Simulation summary

PBEsol ΔSCF on r²SCAN+rVV10 geometries gives a C atom (in C13H17HfO4; bonded to H, O and 2 C) of the adsorbed product of the step O-Hf(MeCp)2(OMe)* + O3 → O-Hf(MeCp)(OMe)(MeCpO3)* (earlier: Hf(MeCp)2Me(OMe) binds at O-H and loses Me as CH4) on α-cristobalite SiO2(101) with 4.9 single silanols per nm² (coverage 0.61 per nm²) (remark: not checked against measurements; the product may have lower forms) a core-level C 1s binding-energy shift (relative to C bonded to H, 2 C and Hf in gaseous Hf(MeCp)2Me(OMe), 1.42, 1.42 and 2.50 Å from its heavy neighbours) of 1.95 eV.